Computed values

[DFT-r2SCAN] Al4CN2O (I-42m), neutral O vacancy, 40-atom cell, from the pure elements: formation energy = 6.92 eV
[PET-OMAD-S (machine-learned potential)] orthorhombic magnesium monoxide (Ibam), neutral interstitial H, supercell of 48 atoms, under magnesium-rich conditions: formation energy = 1.66 eV
[SG4] tetragonal Al3CuLa2Zn4 (P-4m2), neutral Zn monovacancy (site 2 of 3), supercell size: 30 atoms, reference: pure elements (remark: doubtful: it includes the strain energy of another functional's geometry): formation energy = 1.42 eV
[DFT-PBEsol] orthorhombic AlIn5 (Cmmm), neutral In monovacancy (site 2 of 3), supercell of 36 atoms, under indium-rich conditions (remark: doubtful): formation energy = 0.38 eV
[DFT-PBEsol] MgPt6Al (P4/mmm), neutral Al vacancy, 32-atom cell, from the pure elements: formation energy = 3.80 eV
[r2SCAN+rVV10] orthorhombic NiScSi3 (Cmmm), neutral native Sc interstitial, supercell size: 50 atoms, reference: pure elements: formation energy = 1.21 eV
[DFT (LDA)] monoclinic Al5As6In (C2), neutral As-on-In antisite defect, supercell size: 48 atoms, reference: pure elements (remark: doubtful: it includes the strain energy of another functional's geometry): formation energy = 1.68 eV
[SevenNet-0 (machine-learned potential)] HfTiFeIr (F-43m), neutral Hf vacancy, 32-atom cell, from the pure elements: formation energy = 2.69 eV
[DFT-r2SCAN] Au4Ag3Bi (Pmma), neutral Ag vacancy (site 3 of 3), 32-atom cell, from the pure elements (remark: doubtful: the cell, or its vacuum, may be too small for this result): formation energy = 0.31 eV
[r2SCAN+SOC] cubic IrMoTiZr (F-43m), neutral Mo-on-Ir antisite defect, supercell size: 32 atoms, reference: pure elements: formation energy = 2.50 eV
[DFT-PBEsol] Ca2FeIr4Ge3 (P-4m2), neutral Ge interstitial, 30-atom cell, from the pure elements (remark: not the ground state): formation energy = 1.15 eV
[DFT-r2SCAN] YbNi4Au (F-43m), neutral Yb vacancy, 24-atom cell, from the pure elements (remark: doubtful: it includes the strain energy of another functional's geometry): formation energy = 4.34 eV
[DFT-r2SCAN] Zr4C2SbAs (P-6m2), neutral O interstitial, 32-atom cell, from the pure elements: formation energy = -2.07 eV
[vdW-DF-cx] trigonal O9Sr3Ta2Ti (P-3m1), neutral Sr monovacancy (site 2 of 2), supercell size: 30 atoms, reference: pure elements (remark: doubtful: it includes the strain energy of another functional's geometry): formation energy = 3.15 eV
[SevenNet-0 (machine-learned potential)] monoclinic GaI4Y (C2/m), neutral interstitial O, supercell size: 36 atoms, reference: pure elements (remark: doubtful: it includes the strain energy of another functional's geometry): formation energy = -2.21 eV
[DFT (LDA)] trigonal AuCa3Ge2Sn3 (P31m), neutral Sn monovacancy, supercell size: 27 atoms, reference: pure elements (remark: doubtful: it includes the strain energy of another functional's geometry): formation energy = 1.05 eV
[PET-OMat-S (machine-learned potential)] rhombohedral Ni3Sn4 (R-3m), neutral Ni-on-Sn antisite defect (6-fold site), supercell of 28 atoms, under tin-rich conditions: formation energy = 2.41 eV
[r2SCAN+SOC] rhombohedral Mg9SrY2 (R-3m), neutral Mg-on-Y antisite defect, supercell size: 48 atoms, reference: pure elements (remark: doubtful: it includes the strain energy of another functional's geometry): formation energy = 0.48 eV
[TM] monoclinic GePb4Te5 (C2/m), neutral Pb monovacancy (site 2 of 2), supercell size: 30 atoms, reference: pure elements (remark: doubtful: it includes the strain energy of another functional's geometry): formation energy = 1.88 eV
[DFT-HSE06] monoclinic CdCs2F6K (C2/m), neutral Cs monovacancy, supercell size: 30 atoms, reference: pure elements (remark: doubtful: it includes the strain energy of another functional's geometry): formation energy = 7.03 eV
[optB88-vdW] trigonal ordered WVS2.5Se1.5 (P3m1), neutral vanadium monovacancy (next to 6 S), supercell size: 36 atoms, reference: pure elements (remark: doubtful: it includes the strain energy of another functional's geometry): formation energy = 5.23 eV
[DFT-PBEsol] Mg2ZnIn8 (P4/mmm), neutral Zn-on-Mg antisite, 33-atom cell, from the pure elements: formation energy = 0.60 eV
[DFT-r2SCAN] orthorhombic As4Ga7P3 (Imm2), neutral As monovacancy (site 4 of 4), supercell size: 28 atoms, reference: pure elements: formation energy = 3.45 eV
[optB86b-vdW] trigonal PtS3TeZr (P3m1), neutral S-on-Te antisite defect, supercell size: 24 atoms, reference: pure elements (remark: doubtful: it includes the strain energy of another functional's geometry): formation energy = -0.54 eV
[DFT-r2SCAN] rhombohedral ordered In0.6Al0.4N (R-3m), neutral In-on-Al antisite defect, supercell size: 70 atoms, reference: pure elements: formation energy = 2.94 eV
[MS1] cubic Laves phase Pt2Pu, neutral Pt-on-Pu antisite defect, supercell of 24 atoms, under platinum-rich conditions (remark: doubtful: it includes the strain energy of another functional's geometry): formation energy = -0.57 eV
[DFT (LDA)] trigonal Mg3S4Te2Zn3 (P3m1), neutral Mg monovacancy (site 3 of 3), supercell size: 36 atoms, reference: pure elements (remark: doubtful: it includes the strain energy of another functional's geometry): formation energy = 2.76 eV
[r2SCAN+rVV10] orthorhombic Al4CoTi (Amm2), neutral interstitial C, supercell size: 36 atoms, reference: pure elements: formation energy = 1.15 eV
[DFT-r2SCAN] Ni4Ga3Ge (R3), neutral Ge vacancy, 32-atom cell, from the pure elements: formation energy = 1.73 eV
[optB88-vdW] tetragonal ordered GaP0.25As0.5Sb0.25 (P-42m), neutral interstitial O, supercell size: 32 atoms, reference: pure elements (remark: doubtful: it includes the strain energy of another functional's geometry): formation energy = -1.80 eV
[r2SCAN+D3(BJ)] trigonal Se2Te4Zr3 (P-3m1), neutral Se monovacancy, supercell size: 36 atoms, reference: pure elements: formation energy = 3.92 eV
[DFT-PBEsol] orthorhombic Al2NpPd5 (Fmmm), neutral Pd monovacancy (12-fold site), supercell size: 32 atoms, reference: pure elements: formation energy = 2.00 eV